First-principles data

1. Si•(O₂Si) dangling bond near the Si(110)/SiO2 boundary, 1.4 Å into the amorphous SiO2 from interface 1, total charge 0, reaction: Si-H + H′2 → Si-H′ + HH′: r²SCAN+rVV10 + transition-state theory with a kT/h prefactor (remark: one path at one site in one model; the same calculation in HSE06 missed its lab check) log10(k_f/s⁻¹) with zero-point energy correction at 125 °C -10.9, log10(k_f/s⁻¹) with zero-point energy correction at 400 °C -0.9, base-10 logarithm of the reverse rate constant (s⁻¹) including zero-point energy at 125 °C -17.2, base-10 logarithm of the reverse rate constant (s⁻¹) including zero-point energy at 400 °C -4.7